Simulation summary

| compound | symmetry | theory | remark | net moment [μB per atom] |
|---|---|---|---|---|
| Ni2Se3S | No. 4 | r2SCAN+rVV10 | - | 0.00 |
| Er2RhPdH | No. 123 | r2SCAN meta-GGA | 4f moments left out | 0.00 |
| Mn2RhGe | No. 123 | r2SCAN meta-GGA | - | 0.00 |
| Li3VS4 | No. 215 | r2SCAN meta-GGA | - | 0.00 |
| RbSn2Cl5 | No. 140 | r2SCAN+rVV10 | - | 0.00 |
| Eu2(OH)F3 | No. 31 | r2SCAN meta-GGA | the magnetic order is undecided | 2.00 |
| CsSbBr6 | F-43m | r2SCAN+rVV10 | - | 0.00 |
| cubic CsEuCl3 | - | r2SCAN+rVV10 | - | 1.40 |
| N2TeS2Cl2 | No. 15 | r2SCAN+D4 | - | 0.00 |
| Ni4GaSi | No. 11 | r2SCAN meta-GGA | - | 0.00 |
| Sr2GeTcO6 | No. 14 | r2SCAN meta-GGA | - | 0.00 |
| K2Ba(O2)2 | No. 72 | r2SCAN meta-GGA | - | 0.00 |